Calculated properties

formula  case  method  remark  segregation energy from a substitutional site in bulk Cu (negative if bound) [eV]
Zr at the Σ7 (321)[-111] symmetric tilt grain boundary in fcc Cu  substituting on the most compressed Cu site, one solute atom per 0.96 nm²  r²SCAN  this method missed its lab check  0.27
P at the coincidence interface of Cu(111) with Ti-terminated TiN(111)  most stable interstitial site, one solute atom per 0.66 nm², matched at 4:3 surface cells, rotated by 30°, TiN strained by -2.4% and -2.4%  r²SCAN  not checked against measurements; an idealized interface, with no sites tried inside the TiN  -0.55